First-principles data

According to r2SCAN+rVV10, BaEuI2F2 (space group P4mm, tetragonal) has an electron density of states mass of 0.46 m_e, an effective density of conduction states at 300 K of 7.9e+18 per cm³, a distance to the next conduction band of its spin of 0.00 eV, a distance to the conduction bottom of the other spin of 0.08 eV, a hole density of states mass of 34 m_e and an effective density of valence states at 300 K of 4.9e+21 per cm³.

According to r2SCAN+rVV10, Cs2(OH)Br (space group P21/m) has an electron density of states mass of 0.38 m_e, an effective density of conduction states at 300 K of 6e+18 per cm³, a distance to the next conduction band of 0.57 eV, a hole mass of 6.7 m_e, a hole density of states mass of 12 m_e and an effective density of valence states at 300 K of 1e+21 per cm³.